transition-state theory on r2SCAN+rVV10 gives the reaction O-H* + InCp → O-In* + CpH (InCp = (cyclopentadienyl)indium) at a full inhibitor layer of (dimethylamino)trimethylsilane (bound by SiMe3(NMe2) + H* → SiC3H9* + C2H7N; 2.5 per nm²), less one molecule per cell, on a-HfO₂ slab with 6.7 surface OH per nm² (1.19 nm² supercell, gas pressure 10 Pa) (remark: not checked against measurements; one patch of a glass that a learned potential made; with estimated vibrations) a log10 of the net rate per site in s⁻¹, ignoring competing reactions (150 °C) of 0.8, a log10 of the net rate per site in s⁻¹, ignoring competing reactions (250 °C) of 0.7 and a log10 of the net rate per site in s⁻¹, ignoring competing reactions (350 °C) of 0.7.